compound	space group	system	functional	remark	result
trigonal Ta2C (tantalum hemicarbide)	P-3m1	Cr at an interstitial site (Cr_i)	r²SCAN	-	q_Bader(Cr) -0.95 e; magnetic moment on the Cr atom 0 Bohr magnetons; V_rel 15.6 Å^3; shortest chromium-tantalum distance 2.35 Å; shortest chromium-carbon distance 2.41 Å
O(2×2)/Ru(0001) surface with hcp-site O at 1/4 ML coverage	-	Cr atom (bonded to 6 C, and to 3 Ru of the surface) of intact adsorbed Cr(CO)6, adsorbed at a surface density of 0.99 × 10¹⁴ per cm²	r2SCAN on r2SCAN+rVV10 geometries	at best metastable, as a reacted form is lower	ground-state Bader charge of Cr 1.20 e; Bader charge of Cr with the core hole (hole charge included) 0.94 e; screening electrons gained by the adsorbate with the core hole (Bader count, which overstates charge transfer) 0.94
cubic WN (tungsten mononitride)	Pm-3m	Cr diffusing interstitially	r²SCAN	-	Bader charge on Cr in the most stable configuration 1.53 e; Cr magnetic moment in the lowest-energy configuration 2.35 Bohr magnetons; defect relaxation volume in the ground state 7.7 Å^3; shortest Cr–N interatomic distance in the most stable configuration 2.02 Å
cubic ZrC (zirconium carbide)	Fm-3m	Cr diffusion via vacancies, substitutional on the Zr site, paired with V_Zr	r²SCAN	-	Bader charge on Cr in the most stable configuration 1.32 e; Cr magnetic moment in the lowest-energy configuration 2.20 Bohr magnetons; defect relaxation volume in the ground state -4.0 Å^3; shortest Cr–C interatomic distance in the most stable configuration 2.08 Å
hexagonal TaSi2 (tantalum disilicide)	P6_222	Cr at the Si position (CrSi)	r²SCAN	-	q_Bader(Cr) 0.48 e; magnetic moment on the Cr atom 2.85 Bohr magnetons; V_rel 3.9 Å^3; shortest chromium-silicon distance 2.53 Å; shortest chromium-tantalum distance 2.67 Å
cubic HfN (hafnium nitride)	Fm-3m	Cr diffusing interstitially	r²SCAN	-	Bader charge on Cr in the most stable configuration 0.46 e; Cr magnetic moment in the lowest-energy configuration 0 Bohr magnetons; defect relaxation volume in the ground state 18.5 Å^3; shortest Cr–N interatomic distance in the most stable configuration 1.94 Å; shortest Cr–Hf interatomic distance in the most stable configuration 2.09 Å
CoSi2	Fm-3m	interstitial Cr	r²SCAN	-	q_Bader(Cr) 0.66 e; magnetic moment on the Cr atom 1.91 Bohr magnetons; V_rel 6.9 Å^3; shortest chromium-silicon distance 2.44 Å; shortest chromium-cobalt distance 2.61 Å
TiAlN2	I41/amd	Cr on Ti's site, an ordered alloy	r²SCAN	-	q_Bader(Cr) 1.56 e; magnetic moment on the Cr atom 2.31 Bohr magnetons; V_rel -1.2 Å^3; shortest chromium-nitrogen distance 2.06 Å
tetragonal Ru2Al3	I4/mmm	Cr diffusion via vacancies, substitutional on the Ru site, paired with V_Ru	r²SCAN	-	Bader charge on Cr in the most stable configuration -0.05 e; Cr magnetic moment in the lowest-energy configuration 2.94 Bohr magnetons; defect relaxation volume in the ground state 0.4 Å^3; shortest Cr–Al interatomic distance in the most stable configuration 2.56 Å; shortest Cr–Ru interatomic distance in the most stable configuration 2.81 Å